- cubic V$_{2}$MoMn [F$\bar{4}$3m, #216]: MACE-MPA-0 (machine-learned potential) Voigt–Reuss–Hill shear modulus 69.43 GPa, VRH Young's modulus 189.0 GPa, elastic modulus C$_{11}$ 378.5 GPa, elastic modulus C$_{12}$ 151.7 GPa, elastic modulus C$_{44}$ 49.44 GPa, isotropic Poisson ratio (VRH) 0.361
- monoclinic In$_{2}$Ga$_{5}$P$_{4}$As$_{3}$ [Cm, #8]: MS0 (remark: doubtful: it includes the strain energy of another functional's geometry) E$_{f}$ -0.34 eV atom⁻¹